* Co5NiCu2 [#25], Fe_Co (next to 8 Co and 4 Cu), 1 in every 20 substituted: DFT (PBEsol) unit cell dimension a 2.474 Å, b 8.086 Å, c 4.257 Å, average distance from the impurity site to the 12 nearest atoms 2.466 Å, relative change in mean atomic volume 0.259 %
* Sn2Si3C2Ge3 [#119], In_Si (next to 4 C), 1 in every 15 substituted: BEEF-vdW (remark: doubtful: it includes the strain energy of another functional's geometry) substitution energy -1.15 eV